orthorhombic dicadmium stannate by the Wannier-Mott model (on r2SCAN's masses and permittivity) → exciton radius in the hydrogenic Wannier-Mott model 14.9 angstrom, exciton binding energy in the hydrogenic Wannier model 0.103 eV